Computed values

crystal  symmetry  functional  E_form [eV per atom]
Hg2MnTe3  P3m1  r2SCAN+rVV10  -0.28
LaBi2O4Cl  P4/mmm  r2SCAN  -2.18
Mg3IrGa  Pmmn  r2SCAN  -0.33
TaV5  P63/mmc  r2SCAN  0.00
FeGe4P4  P1  r2SCAN  -0.12
Zn4Ga3  Immm  r2SCAN  0.09
C24H32N2NiO10  P-1  r2SCAN+rVV10  -0.41
AgMn3(H2AsO4)(AsO4)2  C2/c  r2SCAN+U  -1.57